compound  symmetry  case  functional  mean isomer shift δ with respect to NpAl₂ [mm/s]
thallium actinium neptunium oxide Tl₄AcNp₃O₁₂  C2/m  237Np Mössbauer spectrum  DFT-r2SCAN  -51